Simulation summary

r2SCAN gives CuAg₃ (No. 221) (on the lattice of PdAg3) a room-temperature resistivity of 3 μΩ-cm.

r2SCAN gives YZrTe (P4/nmm) (on the lattice of ScZrTe) a room-temperature resistivity of 21 μΩ-cm.